Ga at the bcc Mo Σ11 (332)[1-10] symmetric tilt boundary, area per solute atom of 0.93 nm² | DFT (r2SCAN) (remark: only its sign was checked against measurements) | Rice-Wang change in the work of separation per solute atom (negative if embrittling) (solute at its most stable site on either fracture surface) -0.91 eV | change in the work of separation per area (solute at its most stable site on either fracture surface) -0.16 J/m²